Formula & System & Method & Remark & Result \\
\hline
two-atom system of uncharged Li and Be in free space & pair energy minus the sum of the isolated-atom energies, lowest state found & scalar-relativistic r2SCAN & not checked against measurements & pair interaction energy at an interatomic distance of 0.25 Å 261.2 eV; pair interaction energy at an interatomic distance of 0.3 Å 185.2 eV; pair interaction energy at an interatomic distance of 0.35 Å 134.0 eV; pair interaction energy at an interatomic distance of 0.4 Å 98.50 eV; pair interaction energy at an interatomic distance of 0.45 Å 73.45 eV; pair interaction energy at an interatomic distance of 0.5 Å 55.59 eV \\
two-atom system of uncharged Ga and Hf in free space & pair energy minus the sum of the isolated-atom energies, lowest state found & scalar-relativistic LDA & not checked against measurements; lacks spin-orbit coupling, which matters here & pair interaction energy at an interatomic distance of 1 Å 163.9 eV; pair interaction energy at an interatomic distance of 1.1 Å 103.1 eV; pair interaction energy at an interatomic distance of 1.2 Å 65.42 eV; pair interaction energy at an interatomic distance of 1.3 Å 41.56 eV; pair interaction energy at an interatomic distance of 1.4 Å 26.38 eV; pair interaction energy at an interatomic distance of 1.5 Å 16.60 eV \\
an isolated pair of neutral Nb and Cs atoms & lowest electronic state found, relative to the separate atoms & scalar-relativistic ωB97M-V & not checked against measurements & pair interaction energy at an interatomic distance of 2.4 Å 0.414 eV; pair interaction energy at an interatomic distance of 2.6 Å -0.166 eV; pair interaction energy at an interatomic distance of 2.8 Å -0.561 eV \\
two-atom system of uncharged F and Mo in free space & pair energy minus the sum of the isolated-atom energies, lowest state found & scalar-relativistic CCSD(T) & not checked against measurements & pair interaction energy at an interatomic distance of 1.3 Å 7.034 eV; pair interaction energy at an interatomic distance of 1.4 Å 2.498 eV; pair interaction energy at an interatomic distance of 1.5 Å -0.954 eV; pair interaction energy at an interatomic distance of 1.6 Å -3.029 eV \\